Calculated properties

Cu2Pt3Y [P6/mmm] by DFT (r2SCAN) => reflectance (450 nm) 66 %, reflectance (550 nm) 60 %, reflectance (633 nm) 63 %, reflectance (650 nm) 62 %
In5Sc4Ba [P4/mmm] by DFT (r2SCAN) => energy of formation -0.5 eV/atom
BiRhTh [F-43m] by r²SCAN+rVV10 => computed least direct gap 0.76 eV, computed band gap with spin-orbit coupling 0.70 eV
C6H8N12Zn [P-1] by r²SCAN+rVV10 => field gradient Vzz (Zn) -3.53 ×10²¹ V/m², field gradient's asymmetry (Zn) 0.57, quadrupole coupling size (Zn) 10.4 MHz, highest NQR line (Zn) 2.96 MHz
Y3Pd7Ge2 [I4/mmm] by DFT (r2SCAN) => interband ε2 (0.5 eV) 35, interband ε2 (0.75 eV) 28, interband ε2 (1 eV) 21, interband ε2 (1.25 eV) 21, interband ε2 (1.5 eV) 23, interband ε2 (2 eV) 22
ZnSrOSe [Pnma] by DFT (r2SCAN) => hole mass (along b) 0.29 m_e, hole mass (along c) 1.4 m_e, hole mass (along a) 3.1 m_e
Ge4TeSe3 [R3m] by GW (G0W0@HSE06) => computed least direct gap 0.43 eV, quasiparticle weight at valence top 0.77, quasiparticle weight at conduction bottom 0.78, computed band gap with spin-orbit coupling 0.33 eV, computed least direct gap with spin-orbit coupling 0.38 eV
TaSnGaO6 [P-31c] by hybrid DFT (HSE06) => computed least direct gap 4.69 eV, computed band gap with spin-orbit coupling 4.53 eV, computed least direct gap with spin-orbit coupling 4.70 eV
LiSbB2O6 [P2_1/c] by DFT (r2SCAN) => mean Bader basin volume (Li) 3.3 Å³, mean Bader basin volume (Sb) 8.6 Å³, mean Bader basin volume (B) 1.4 Å³, mean Bader basin volume (O) 13.9 Å³
AlY4SeS2 [P2/m] by DFT (r2SCAN) => mean Bader charge (Y) 1.66 e, mean Bader charge (Al) -1.81 e, mean Bader charge (Se) -1.56 e, mean Bader charge (S) -1.64 e
Pb5Ba3 [Cmcm] by DFT (r2SCAN) => nearest neighbours (Pb–Pb) 3.17 Å, nearest neighbours (Ba–Pb) 3.54 Å
Sr3Pd4Ga4 [I-43m] by DFT (r2SCAN) => electrons per atom (filled shells, Pd 4d) 9.3, band centre from the Fermi level (filled shells, Pd 4d) -3.39 eV, electrons per atom (filled shells, Ga 4s) 1.4, band centre from the Fermi level (filled shells, Ga 4s) -6.33 eV, electrons per atom (filled shells, Ga 4p) 2.4, band centre from the Fermi level (filled shells, Ga 4p) -2.29 eV